First-principles data

compound, symmetry, method, V/N [Å^3/atom]
monoclinic Hg2ZnSSe2, "Cm, #8", PET-OMat-S+D3(BJ) (machine-learned potential), 26